Calculated properties

Crystal  Space group  Functional  Result
In2Pt3RhY2  P3m1  r2SCAN meta-GGA  computed SOC-corrected band gap 0.00 eV
AgAlZn6  P4/mmm  r2SCAN meta-GGA  avg. Bader vol. (Ag) 17.8 Å³; avg. Bader vol. (Zn) 14.8 Å³; avg. Bader vol. (Al) 12.2 Å³